Calculations on a (0001)-oriented surface of HgMg3Rh2 (P-3m1, trigonal) (slab: large) with r²SCAN yield a r²SCAN ΔE_ads(O) of -0.93 eV, a ΔE_CO* (r2SCAN) of -2.27 eV and an E_ads(O) − E_ads(CO) (r²SCAN) of 1.337 eV.
Calculations on a (001)-oriented surface of HfNTa2 (P4/nmm, tetragonal) with r²SCAN yield a r²SCAN ΔE_ads(O) of -0.963 eV.
With r²SCAN, we obtain for a (221)-oriented surface of Fe5Ir3 (Cmmm, orthorhombic) a r²SCAN ΔE_ads(O) of -0.84 eV, a ΔE_CO* (r2SCAN) of -2.39 eV and an E_ads(O) − E_ads(CO) (r²SCAN) of 1.548 eV.
Calculations on a (112)-oriented surface of As2LaNi2 (P4/nmm, tetragonal) with r²SCAN yield a r²SCAN ΔE_ads(O) of -0.49 eV, a r²SCAN ΔE_ads(C) of 2.35 eV and a difference in adsorption energies (C minus O) at the r²SCAN level of 2.84 eV.
With r²SCAN, we obtain for the (010) surface of NiPd2Te2 (Ibam) a r²SCAN ΔE_ads(O) of 2.48 eV, a ΔE_CO* (r2SCAN) of -0.25 eV and an E_ads(O) − E_ads(CO) (r²SCAN) of 2.728 eV.
Calculations on the (11-20) surface of Pt2InBi (P-6m2) (slab: large) with r²SCAN yield a r²SCAN ΔE_ads(O) of 1.304 eV.
With r²SCAN, we obtain for a (015)-oriented surface of Nb2Pt3 (Immm, orthorhombic) (slab: large) a r²SCAN ΔE_ads(O) of -2.18 eV.
With r²SCAN, we obtain for a (001)-oriented surface of N5YZr4 (I4/m, tetragonal) a r²SCAN ΔE_ads(O) of -1.386 eV.